{"compound": "Ba2SrTi3O9", "space_group": "P4mm", "method": "DFT-PBE", "effective mass of electrons [m₀]": 0.63}
{"compound": "NaLiTaNbO6", "space_group": "R3", "method": "DFT-PBE", "effective mass of electrons [m₀]": 1.16}
{"compound": "P2MoO8", "space_group": "No. 58", "method": "DFT-PBE", "effective mass of electrons [m₀]": 0.88}
{"compound": "WMoSe4", "space_group": "No. 164", "system": "external pressure of 6 GPa", "method": "rev-vdW-DF2", "effective mass of electrons [m₀]": 0.45}
{"compound": "CdSn5S6", "space_group": "No. 6", "system": "+1.5% equibiaxial strain in (010)", "method": "rVV10", "effective mass of electrons [m₀]": 0.31}
{"compound": "NaInCl4", "space_group": "P3m1", "method": "PBE+D3(BJ)", "effective mass of electrons [m₀]": 0.29}
{"compound": "strontium selenogallate", "space_group": "No. 66", "method": "DFT (r2SCAN)", "effective mass of electrons [m₀]": 0.37}
{"compound": "CSiO4", "space_group": "I41md", "system": "+1.2% uniaxial strain along [110]", "method": "PBEsol+D3", "effective mass of electrons [m₀]": 0.51}
{"compound": "sodium iodide", "space_group": "No. 225", "system": "+1% (111) biaxial strain, out-of-plane dimension fixed", "method": "DFT-PBE", "effective mass of electrons [m₀]": 0.28}
{"compound": "β-gallium(III) nitride", "method": "r2SCAN+D4", "effective mass of electrons [m₀]": 0.18, "measured": "electron mass = 0.15 m_e (zincblende)"}
{"compound": "W3MoS6Se2", "space_group": "No. 44", "system": "-1% equibiaxial strain in (010)", "method": "PBE+D3(BJ)", "remark": "doubtful", "effective mass of electrons [m₀]": 0.54}
{"compound": "BaHgGeSe4", "space_group": "No. 40", "method": "LAK", "effective mass of electrons [m₀]": 0.47}